Calculations on a surface Si atom (bonded to 3 Si, and to Cl of the adsorbate; 0.3 Å below the adsorbate-free surface's top heavy atom) beside the adsorbed product of the step SiCl3* → SiCl2* + Cl* (earlier: Si2Cl6 dissociates at its bond to SiCl3; SiCl3 = trichlorosilyl) on bare Si(100), with buckled dimers (p(2×2)) (coverage 0.85 per nm²) with PBEsol ΔSCF on r2SCAN+rVV10 geometries (remark: its lab check passed, but had no case like this; the product may have lower forms) yield a core-level Si 2p3/2 binding energy (from the vacuum level of the adsorbate-free surface, calibrated to one measured line) of 105.12 eV and a core-level Si 2p3/2 binding-energy shift (relative to the substrate's own line) of 0.78 eV.